DFT results

Formula  Symmetry  System  Functional  Remark  Result
cubic In2O3  -  substitutional technetium on the indium site, charge +3, spin 1/2, on the In site with 6 O at a mean 2.19 Å, about C2 symmetry, nucleus: Tc with 6 O at 1.78 to 2.18 Å, part of the defect and with the most spin  HSE06  not checked against measurements  CQ(⁹⁹Tc) -15.6 MHz; asymmetry parameter η 0.13
wurtzite AlN  -  substitutional technetium on the aluminum site, charge -2, spin 2, about Cs symmetry, nucleus: Tc with 4 N at 2.13 to 2.28 Å, part of the defect and with the most spin  r2SCAN on HSE06 geometries  not checked against measurements  CQ(⁹⁹Tc) 33.8 MHz
rutile SnO2  P42/mnm  Tc on Sn's site, charge +2, spin 1/2, about D2h symmetry, nucleus: Tc with 6 O at 1.89 to 1.93 Å, part of the defect and with the most spin  DD-PBE0 on HSE06 geometries  not checked against measurements  CQ(⁹⁹Tc) -27.6 MHz